- Ag2CuAl (P2/m): PBEsol energy of formation 0.0 eV per atom
- In2PBi (I-42d): r2SCAN computed band gap 0.0 eV
- PtPbBiO6 (P312), (0001) plane strained biaxially by +1.2%: r2SCAN lowest optical phonon at the zone centre (negative if imaginary) 70.21 cm⁻¹
- PtAu3Al8 (Pm-3m): PET-MAD-S 1.6 (machine-learned potential) energy of formation -0.6 eV per atom